Simulation summary

Fr2NiCl4 (space group I4/mmm) by r2SCAN+U+rVV10 shifted to the HSE06 gap => onset of direct absorption at 1 per μm 4.24 eV, calculated onset above band gap 0.18 eV, onset of direct absorption at 10 per μm 4.31 eV, direct absorption at 589 nm 0.00 per μm, efficiency of an ideal solar cell 0.5 μm thick by direct absorption 0.0 %